Simulation summary

compound  space group  functional  result
SrGe2Se3  P-3m1  DFT (LDA)  electron effective mass 0.17 mₑ
Ba3SrTe2Br4  Pm  rVV10  bulk modulus 19 GPa